{"formula": "hydroxylated α-cristobalite SiO2(101) with 4.9 single silanols per nm²", "case": "reaction O-BCl2* + H → O-BCl* + HCl (ligand's removal by a hydrogen atom; following O-H* + BCl3 → O-BCl2* + HCl; the grafted B is bonded to one O of the surface), 1.63 nm² cell", "xc": "ωB97M-V//r2SCAN+rVV10", "remark": "not checked against measurements", "energy barrier measured from the adsorbed state [eV]": 1.15, "transition-state energy relative to the separated reactants [eV]": 1.16, "reverse barrier height with respect to the products in their adsorbed state [eV]": 0.69, "energetic span δE, max(E_j − E_i) with state j after state i, desorption included [eV]": 1.16}
{"formula": "otherwise bare Si0.5Ge0.5(001)-2×1 surface, biaxially strained by −2.0% to match the in-plane lattice of Si", "case": "reaction BH2* → BH* + H* (decomposition of an adsorbed fragment; the group's H moves to a surface Si atom that is three or more bonds from its site, and its B atom bonds to a surface Si atom that is two bonds from its site) at the two atoms of one dimer (Si-BH2 and Si-H), 2.36 nm² cell", "xc": "r2SCAN+rVV10", "remark": "this method missed its lab check on barriers; a state with two lone dangling bonds may have a lower, spin-polarized form; one random arrangement of the alloy; the surface rearranged as it relaxed", "activation energy [eV]": 2.23, "reverse activation barrier E_a(rev) [eV]": 2.57}
{"formula": "bare Cu(111) surface", "case": "reaction C6H6N* + NH3 → aniline + NH2* at a full inhibitor layer of aniline (bound by aniline → C6H6N* + ½ H2; 5.4 per nm²), 1.48 nm² cell", "xc": "rev-vdW-DF2//r2SCAN+rVV10", "remark": "r2SCAN+rVV10 missed its lab check on layers' densities and losses; the reference surface relaxed to a lower form", "reaction barrier from the adsorbed state [eV]": 0.78, "transition-state energy relative to the separated reactants [eV]": 0.71, "ΔE_r for forming the adsorbed products from the non-interacting reactants [eV]": -0.26, "net reaction energy with reactants and products at infinite separation [eV]": 0.26, "energy of desorption of the volatile product [eV]": 0.52}
{"formula": "α-AlF3(11-20)", "case": "ligand transfer F* + Si(CH3)4 → CH3* + SiF(CH3)3, which hands CH3 to a top Al atom (originally bonded to 5 F), 1.39 nm² cell", "xc": "ωB97M-V//r2SCAN+rVV10", "remark": "r2SCAN+rVV10 missed its lab check on barriers", "energy barrier from the adsorbed state [eV]": 1.07, "transition-state energy relative to the separated reactants [eV]": 0.43, "energy barrier of the back reaction from the adsorbed products [eV]": 1.13, "highest overall barrier between any state and a later state, with the desorption step counted [eV]": 1.07}
{"formula": "bare m-HfO2(001) surface", "case": "etch step *Hf + *OH + HF(g) → *Hf-F + H2O(g) (HF turning OH into H2O; once the site has reacted with 1 HF), 1.06 nm² cell", "xc": "RPBE//r2SCAN+rVV10", "remark": "not checked against measurements; a lower path may exist; the surface is metastable, as it has a lower form", "energy barrier from the adsorbed state [eV]": 0.57, "transition-state energy relative to the separated reactants [eV]": 0.36, "energy barrier of the back reaction from the adsorbed products [eV]": 0.61}
{"formula": "amorphous Si3N4 with 4.3×10¹⁴ cm⁻² NH2 and 4.3×10¹⁴ cm⁻² NH", "case": "reaction N-H* + GeCl4 → N-GeCl3* + HCl, 1.16 nm² cell", "xc": "rev-vdW-DF2//r2SCAN+rVV10", "remark": "r2SCAN+rVV10 missed its lab check on barriers; includes a surface proton's move; its edge-sharing tetrahedra may be unusually reactive; one patch of a glass that a learned potential made; the slab has a lower form", "reaction barrier from the adsorbed state [eV]": 0.75}
{"formula": "amorphous MoO3 with an OH density of 4.1 nm⁻², as a model of native Mo oxide", "case": "reaction C3H9Si* + H2O → C3H10OSi + H* at a full inhibitor layer of (dimethylamino)trimethylsilane (bound by SiMe3(NMe2) + H* → SiC3H9* + C2H7N; 2.7 per nm²), 1.46 nm² cell", "xc": "HSE06-D3(BJ)//r2SCAN+rVV10", "remark": "r2SCAN+rVV10 missed its lab check on layers' densities and losses; an approximate top, which may be no true saddle; one patch of a glass that a learned potential made", "reaction barrier from the adsorbed state [eV]": 1.38, "transition-state energy relative to the separated reactants [eV]": 1.09}
{"formula": "otherwise clean GaN(11-20)", "case": "reaction NH3(g) + CH3* → NH2* + CH4(g) (exchange with a surface group; the molecule's H atom bonds to the surface group's C atom, and the rest of the molecule stays on the surface) at a surface Ga atom, a neighbouring N bears H, 1.14 nm² cell", "xc": "ωB97M-V//r2SCAN+rVV10", "remark": "not checked against measurements; the products lie above the transition state; the saddle covers only part of the step", "energy barrier measured from the adsorbed state [eV]": 1.96, "transition-state energy relative to the separated reactants [eV]": 0.17, "energetic span δE, max(E_j − E_i) with state j after state i, desorption included [eV]": 2.06}